Calculated properties

## a-SiO$_2$ with 4.1 surface OH sites per nm², band of the Si-O stretch of OH bonded to Si (mixed with the motion of the slab's own bonds; the lower in wavenumber of 2 such; 2 modes per cell) at the reacting site after the step O-H* + O-HfCl3* → (O)2HfCl2* + HCl (earlier: HfCl4 binds at O-H and loses Cl as HCl), slab model with a cell area of 1.5 nm²
r2SCAN+rVV10 results
remark: such values missed their lab check in r2SCAN+rVV10; one small patch, and a learned potential made the glass; the product may have lower forms
harmonic wavenumber of the lowest mode in the band: 952 cm-1
harmonic wavenumber of the highest mode in the band: 977 cm-1
harmonic frequency (E ⊥ surface): 977 cm-1
band position (harmonic, electric vector parallel to the surface): 960 cm-1

## H–Si(100)(2×1) with one Si–H bond per dimer atom, band of the bend of SiH bonded to three Si (4 modes per cell) at the reacting site after the step Si-H* + RuCp2 → Si-Ru(C5H5)* + CpH, slab model with a cell area of 1.2 nm²
r2SCAN+rVV10 results
remark: the product may have lower forms
harmonic wavenumber of the lowest mode in the band: 613 cm-1
harmonic wavenumber of the highest mode in the band: 653 cm-1